Calculated properties

Crystal & Space group & Method & Result \\
\hline
ZrTe & I4_1md, #109 & DFT-r2SCAN & net magnetic moment 0.00 μB per atom \\
Ga2Te & C2/m & r²SCAN+rVV10 & volume 27.0 Å³ per atom \\